Formula  Symmetry  Case  Functional  Remark  Result
4H-silicon carbide  -  F$_\text{C}$–V$_\text{Si}$ complex, on the hexagonal site of Si and the quasi-cubic site of C, magnetic moment 1 μB at charge -2 and 0 μB at charge -3, metastable configuration at charge -3  DD-r2SCAN + one-dimensional multiphonon theory with HSE06 coupling  such values missed their lab check badly, and real capture can be far faster  direct multiphonon capture cross-section at 300 K (electron capture at charge -2) 1.6e-20 cm²
monoclinic HfO2  P21/c  Fe on Hf's site, charge -1, 5 unpaired electrons  hybrid DFT (HSE06)  -  on-site force constant of Fe (softest direction) 10.9 eV/Å²; on-site force constant of Fe (intermediate direction) 12.7 eV/Å²; on-site force constant of Fe (stiffest direction) 13.6 eV/Å²
gas-phase reaction GaH2(tBu) → GaH2 + tBu  -  -  PBE0-D3(BJ)  -  Ga-C distance to the leaving ligand in the reactant 1.985 Å; total Wiberg-Mayer bond order to the leaving ligand 0.83; relaxed force constant of the bond that breaks 209 N/m; Bader charge on the leaving ligand in the reactant -0.39 e; electronic dissociation energy to unrelaxed fragments 299 kJ/mol
amorphous InGaZnO$_{4}$ with a low mass density of 5.53 g cm⁻³  -  In atom (bonded to 4 O; 2.92 Å from the defect) at an O vacancy (charge 0; the missing O was bonded to 3 In and 1 Zn; nearest metals In at 1.7 Å, Zn at 2.0 Å, In at 2.5 Å, In at 2.9 Å and In at 2.9 Å)  HSE06 on r2SCAN geometries  such values missed their lab check, which had only other elements; a learned potential made the glass  quadrupole coupling C_Q of ¹¹⁵In 187 MHz
nickel disilicide  Fm$\bar{3}$m, cubic  slip by 1/2[1-10] on (111), glide-plane interlayer distance 1.58 Å, biaxially stretched by 2% parallel to the slip plane  PBEsol on r2SCAN geometries  not checked against measurements  unstable stacking fault energy (also relaxed sideways) 874 mJ/m²
aluminum  Fm$\bar{3}$m, cubic  large monolayer island on the (111) surface, reconstruction neglected, 2D equilibrium crystal shape at 0 K based on densely packed A (square microfacet) and B (triangular microfacet) ledges and open ledges along [11$\bar{2}$]  LDA on rescaled PBEsol geometries  the same calculation in r2SCAN+rVV10 missed its lab check; not converged with the slab's thickness or the k-mesh  ratio of the island's greatest width to its least 1.06; share of the island's perimeter (taken by the A step) 34 %; share of the island's perimeter (taken by the B step) 29 %; share of the island's perimeter (taken by the open step along [11-2]) 37 %
Mo(110) slab with a p(2×1) array of O adatoms in threefold-coordinated hollows (½ monolayer)  -  surface Mo atom (bonded to O and 10 Mo, and to N of the adsorbate; 1.0 Å below the adsorbate-free surface's top heavy atom) beside the adsorbed product of the step SiMe3(NMe2) → SiMe3* + NMe2*, adsorbate coverage of 0.89 per nm²  r2SCAN+rVV10  the product may have lower forms  bond length Mo-O 2.06 Å; shortest bond length Mo-Mo 2.59 Å; longest bond length Mo-Mo 3.23 Å; bond length Mo-N (to the adsorbate) 2.16 Å
tantalum hemicarbide  P$\bar{3}$m1, trigonal  vacancy-mediated aluminum diffusion, occupying the Ta lattice site, associated with a missing Ta atom  DFT (r2SCAN)  not checked against measurements  solute-vacancy binding energy (positive if they attract) 0.51 eV
reaction CH$_{3}$NC* + O* → CH$_{2}$NC* + OH* on the W(110) surface  -  -  optB88-vdW//rev-vdW-DF2  the same calculation in rev-vdW-DF2 missed its lab check  activation barrier from the separately adsorbed reactants 1.79 eV
C  Fd-3m  Cu on C's site, charge +1, spin 1, about C3v symmetry, nucleus: Cu with 7 C at 1.79 to 2.48 Å, part of the defect and with the most spin  hybrid DFT (HSE06)  -  net spin on the atom (in its Voronoi cell) 0.395 electrons; net s spin on the atom (in its PAW sphere) -0.002 electrons; net p spin on the atom (in its PAW sphere) 0.155 electrons; net d spin on the atom (in its PAW sphere) 0.199 electrons
clean monoclinic ZrO$_{2}$($\bar{1}$11) surface  -  N atom (bonded to H and 2 Si, and to Zr of the surface; donating an H bond to O) of intact adsorbed SiMe3(NHSiMe3), adsorbate coverage of 0.75 per nm²  r2SCAN+rVV10  at best metastable, as a reacted form is lower  bond length N-H 1.03 Å; shortest bond length N-Si 1.78 Å; longest bond length N-Si 1.79 Å; bond length N-Zr (to the surface) 2.63 Å; hydrogen-bond length from H to its acceptor (donated to O) 2.05 Å; height above the adsorbate-free surface's top heavy atom 1.8 Å
bare GaN(10$\bar{1}$0) surface  -  ordered monolayer of the thiol C12H26S (R-SH → RS* + H*, R = dodecyl, H* on a surface anion), grafting density 3.04 molecules/nm², 1 per simulation cell  optB88-vdW on rev-vdW-DF2 geometries  not checked against measurements  reaction energy per molecule (from the uncoated surface and the gas, negative if favourable) -4.10 eV
Ge–S bond cleavage in GeH$_{2}$(OH)-SGeH$_{3}$ (a cluster model of GeS$_{2}$) by HBr in aqueous solution  -  reactants plus 3 explicit H2O, preformed etchant complex conc. 1 M, direct non-adduct route  LC-ωPBE-D3(BJ)/SMD//B3LYP-D4  this method missed its lab check  Gibbs energy of the reactant complex relative to the separated reactants (25 °C) 10.1 kJ/mol; Gibbs energy of the transition state relative to the separated reactants (Ge-Br forms, Ge-S breaks and H transfer, 25 °C) 72.4 kJ/mol; Gibbs energy of the product complex relative to the separated reactants (25 °C) 34.4 kJ/mol
hydroxylated bixbyite Y$_{2}$O$_{3}$(111) (3.1 bridging OH nm⁻²)  -  reaction OH* + aniline → NHPh* + H2O (surface group's replacement), 1.94 nm² supercell  rev-vdW-DF2//r2SCAN+rVV10  not checked against measurements; the product isn't quite the equation's  reaction energy (from the separated reactants to the separated products) 0.78 eV; reaction energy (from the separated reactants to the adsorbed products, before desorption) -0.49 eV; desorption energy of the gaseous product 1.27 eV
γ-zirconium monohydride  -  crystal structure from r2SCAN  LAK  -  ballistic conductance per area (across the (001) plane) 0.695 ×10¹⁵ S/m²; ballistic conductance per area (across the (100) plane) 0.361 ×10¹⁵ S/m²; ballistic conductance per area (across the (110) plane) 0.365 ×10¹⁵ S/m²; ballistic conductance per area (across the (101) plane) 0.510 ×10¹⁵ S/m²; ballistic conductance per area (across the (111) plane) 0.461 ×10¹⁵ S/m²
bare cubic TaN(100), distorted  -  C atom (bonded to 3 H and O) of intact adsorbed MeOH, coverage 0.65 per nm²  RPBE ΔSCF on r2SCAN+rVV10 geometries  not checked against measurements; the thin slab distorts; the surface is metastable, as it has a lower form; the slab is probably too thin, so it may be 0.4 eV off  core-level C 1s binding-energy shift (relative to C bonded to 3 H and O in gaseous MeOH, after adding the adsorbate-free surface's work function) -1.67 eV
diamond cubic Si  Fd-3m  W on Si's site, neutral, 2 unpaired electrons, 1e20 defects/cm³  HSE06 (partly with r2SCAN force constants) + T-matrix and Boltzmann transport  the same calculation in r2SCAN missed its lab check; leaves out scattering by the defect's spin or reorientation; from a small supercell, whose images affect the defect strongly  reduction of the lattice thermal conductivity at 300 K 67 %; added thermal resistivity at 300 K 12 m K/kW
reaction Al(N(CH3)2)2(Me-amd)* → Al(N(CH3)2)(Me-amd)* + N(CH3)2* on Al-terminated RuAl(100)  -  Me-amd: N,N'-dimethylacetamidinate  rev-vdW-DF2  this method puts whole depositions too far uphill  reaction energy (each species adsorbed separately) 0.46 eV
O vacancy holding two H in amorphous In-Ga oxide (In:Ga = 3:1)  -  site-averaged value  DFT (r2SCAN)  a learned potential made the glass; not checked against measurements  reaction energy per H of filling the vacancy from H2 gas (negative if favourable) (charge 0 when empty and 0 when filled, Fermi level at the conduction band minimum) 0.18 eV; reaction energy per H of filling the vacancy from H2 gas (negative if favourable) (charge +2 when empty and 0 when filled, Fermi level at the conduction band minimum) 0.70 eV
amorphous In-Ga-Zn-O (In:Ga:Zn = 2:1:1)  -  O atom (bonded to 2 In, 1 Ga and 1 Zn; 3.46 Å from the defect) at an O vacancy holding one H (charge +1; as H on metal; the missing O was bonded to 3 In and 1 Zn; nearest metals In at 1.9 Å, In at 2.2 Å, In at 2.3 Å, Ga at 3.5 Å and Zn at 3.5 Å)  DFT (r2SCAN)  such values missed their lab check; a learned potential made the glass; includes a lasting rearrangement of the glass  quadrupole coupling C_Q of ¹⁷O 1.45 MHz; field-gradient asymmetry η 0.72
α-cristobalite SiO$_{2}$(101) surface with 4.9 single silanol groups per nm²  -  Zr atom (in C4H13N2Zr; bonded to H and 2 N, and to 2 O of the surface) of the adsorbed product of the step O-Zr(NMe2)3* → O-ZrH(NMe2)2* + MeN=CH2 (earlier: Zr(NMe2)4 binds at O-H and loses NMe2 as HNMe2), adsorbate coverage of 0.61 per nm²  r2SCAN ΔSCF on r2SCAN+rVV10 geometries  not checked against measurements; the product may have lower forms; less sure for a transition metal in a compound  core-level Zr 3d5/2 binding-energy shift (relative to Zr bonded to 4 N in gaseous Zr(NMe2)4) 0.92 eV; initial-state part of the Zr 3d5/2 shift (relative to Zr bonded to 4 N in gaseous Zr(NMe2)4) 1.29 eV; final-state (screening) part of the Zr 3d5/2 shift (relative to Zr bonded to 4 N in gaseous Zr(NMe2)4) -0.37 eV
reaction H2* → 2 H* on Al/Ni-terminated NiAl(110) precovered with 8.5 O per nm²  -  supercell area of 0.94 nm²  harmonic transition-state theory on r2SCAN+rVV10//rev-vdW-DF2  the same calculation in rev-vdW-DF2 missed its lab check on clean surfaces' barriers  log10 of the forward rate constant in s⁻¹ (200 °C) 9.2; log10 of the forward rate constant in s⁻¹ (300 °C) 9.5; log10 of the forward rate constant in s⁻¹ (400 °C) 9.6; log10 of the backward rate constant in s⁻¹ (300 °C, per site at unit coverages) 11.7; log10 of the reaction probability per collision from the gas (300 °C, if the layer doesn't block it) -2.6
dipolar dissociation (DD) channel e⁻ + CF$_{3}$CF=CHF → F⁻ + [CHFCFCF$_{2}$]⁺ + e⁻ (gas phase)  -  parent molecule: (Z)-1,2,3,3,3-pentafluoropropene  B2GP-PLYP-D3(BJ)//ωB97X-D3(BJ)  not checked against measurements  thermochemical threshold energy at 0 K 9.50 eV
homonuclear pair of neutral chlorine atoms in isolation  -  lowest potential curve found, separated-atom asymptote set to zero  scalar-relativistic r2SCAN  not checked against measurements  interaction energy (1 Å apart) 77.14 eV; interaction energy (1.1 Å apart) 46.86 eV; interaction energy (1.2 Å apart) 27.61 eV; interaction energy (1.3 Å apart) 15.51 eV; interaction energy (1.4 Å apart) 7.964 eV; interaction energy (1.5 Å apart) 3.302 eV